DFT results

Within r2SCAN+U, WBaTl₂F₈ [P1̄] is found to have a W-projected spin moment magnitude from a calculation with spin-orbit coupling of 0.89 μB. CuFe₅P₆O₂₄ [R3] was studied in r2SCAN+U, where its net magnetization equals 0.08 μ_B/atom. K2La2SnS6 [C2/m] was studied in r2SCAN+rVV10, where its effective mass of electrons equals 0.92 m₀. Within r2SCAN, GaPt₁₅Mn₄ [P4/mmm] is found to have a mean Bader basin volume V_Bader of Mn of 9.5 Å^3, a mean Bader basin volume V_Bader of Pt of 16.7 Å^3 and a mean Bader basin volume V_Bader of Ga of 10.2 Å^3. Within r2SCAN, V4W4Mo3 [I4/mmm] is found to have an interband imaginary permittivity ε″ at 3 eV of 22 and an interband imaginary permittivity ε″ at 5 eV of 19. Co3Si [Fm-3m] was studied in r2SCAN, where its site-projected magnetic moment of Si equals -0.04 μB. Re2SeS3 [P-1] was studied in r2SCAN+rVV10, where its effective mass of electrons equals 0.71 m₀. Pd3Sb2S2 [I213] was studied in r2SCAN, where its interband imaginary permittivity ε″ at 0.5 eV equals 68, its interband imaginary permittivity ε″ at 0.75 eV equals 57, its interband imaginary permittivity ε″ at 1 eV equals 42, its interband imaginary permittivity ε″ at 1.25 eV equals 36, its interband imaginary permittivity ε″ at 1.5 eV equals 25 and its interband imaginary permittivity ε″ at 2 eV equals 17. Within r2SCAN+rVV10 shifted to the HSE06 gap, PN₄H₈At [P4/nbm] is found to have an optical absorption edge at 1 μm⁻¹ (direct transitions only) of 4.56 eV, a theoretical absorption onset relative to the band gap of 0.18 eV, an optical absorption edge at 10 μm⁻¹ (direct transitions only) of 5.72 eV, a linear absorption coefficient (direct transitions, 589 nm) of 0.00 per μm and an ideal solar conversion efficiency of a 0.5 micron thick PV cell without phonon-assisted absorption of 0.0 %. Mo₂TmRbO₈ [C2/c] was studied in r2SCAN, where its E_f equals -2.64 eV per atom. MnCs₂O₄ [Pnma] was studied in r2SCAN+U, where its average Bader charge of Cs equals 0.89 e, its average Bader charge of Mn equals 1.99 e and its average Bader charge of O equals -0.95 e. Within r2SCAN+rVV10, TbTe [Fm-3m] is found to have a Fermi-level density of states g(EF) in the presence of SOC of 0.54 per eV per atom. Within r2SCAN, CeNaRbO₃ [P2₁/m] is found to have an energy above hull (E_hull) of 63 meV/atom, a cohesive energy Ec of 4.94 eV per atom and a calculated density of 4.46 g cm⁻³. Within r2SCAN, CaCu9Cd2 [P4/mbm] is found to have a mean Bader basin volume V_Bader of Ca of 13.3 Å^3, a mean Bader basin volume V_Bader of Cu of 13.8 Å^3 and a mean Bader basin volume V_Bader of Cd of 17.9 Å^3. Within r2SCAN+rVV10, PtNiTe₄ [P2/m] is found to have a mean atomic volume of 23.8 Å3/atom. AuRuBa₂N [P4/mmm] was studied in r2SCAN+rVV10, where its number of electrons in occupied 5p states per Ba atom equals 6.0, its Ba 5p-band center vs. EF (occupied states) equals -13.49 eV, its number of electrons in occupied 4d states per Ru atom equals 7.2, its Ru 4d-band center vs. EF (occupied states) equals -1.74 eV, its number of electrons in occupied 5d states per Au atom equals 9.8 and its Au 5d-band center vs. EF (occupied states) equals -4.38 eV. Within r2SCAN, NaPTeO₅ [P1̄] is found to have an E_f of -1.94 eV per atom. Within r2SCAN, ScRuGe [P-62m] (remark: metallic, and in good metals electrons carry most of the heat) is found to have an electronic contribution to the thermal conductivity at room temperature (Wiedemann–Franz law) of 9.5 W m-1 K-1, a B/G of 1.77, a vl of 6.11 km s⁻¹, a transverse sound velocity of 3.47 km s⁻¹, a Debye velocity of 3.86 km s⁻¹, a Debye temperature (ΘD) of 455 K and a minimum lattice contribution to the thermal conductivity of 1.1 W m-1 K-1. Within r2SCAN, Ru2SbTe3 [Pm] is found to have a mean imaginary dielectric constant ε₂ due to interband transitions at wavelengths of 800 to 2500 nm of 8.0. Within r2SCAN, Rh₂Co₂YB₄ [P4₂mc] is found to have a B–B nearest-neighbor distance of 1.71 Å, a nearest-neighbour bond length d(Co–B) of 2.09 Å, a nearest-neighbour bond length d(Rh–B) of 2.16 Å and a nearest-neighbour bond length d(Y–Co) of 2.85 Å. C₆H₆N₆S [P2₁/c] was studied in HSE06, where its theoretical band-gap energy equals 4.77 eV. Pt2Ge5 [C2/c] was studied in r2SCAN, where its Fermi-level density of states g(EF) in the presence of SOC equals 0.21 per eV per atom. Within r2SCAN+rVV10, Sr4AuBi2Sb2 [C2/m] is found to have a C44 of 15.7 GPa, a C55 of 19.9 GPa, a C66 of 7.1 GPa, a C15 of 5.4 GPa, a C25 of -3.7 GPa and a C35 of -0.2 GPa. MgRb₂At₄ [I4/mmm] was studied in r2SCAN shifted to the HSE06 gap + spin-orbit coupling, where its long-wavelength index of refraction equals 2.03, its high-frequency dielectric constant equals 4.12, its refractive index at a wavelength of 589 nm equals 2.24, its Δn (long-wavelength limit) equals 0.003, its Δn(589 nm) equals 0.005 and its optical absorption edge at 1 μm⁻¹ (direct transitions only) equals 2.17 eV.